First-principles data

crystal	system	functional	remark	segregation energy from the film's middle (negative if favorable) [eV per Al]
a free-standing (110) film of 6 cation layers cut from rutile (P42/mnm) TiO2	2×1 cell, bare, doped with 2 Al for Ti and 1 O vacancy per 38 Å² cell, dopants in the second cation layer	r²SCAN on r²SCAN+rVV10 geometries	the same calculation in r2SCAN+rVV10 missed its lab check	0.036